Computed values

Calculations on a neutral Na interstitial ($\mathrm{Na_{i}}$) in sodium hexafluorotitanate (Na$_2$TiF$_6$) (P$\bar{3}$1m) (27-atom cell) with r²SCAN yield a total magnetic moment per cell of 1 μ_B and a largest local spin magnetic moment μ$_{spin}$ of 0.268 μ_B.
With PBEsol, we obtain for a Cu dopant on a Ge site ($\mathrm{Cu_{Ge}}$) in thortveitite-type scandium pyrogermanate (C2/m) (16.7% Cu) a total magnetic moment per cell of 1 μ_B and a largest local spin magnetic moment μ$_{spin}$ of 0.333 μ_B.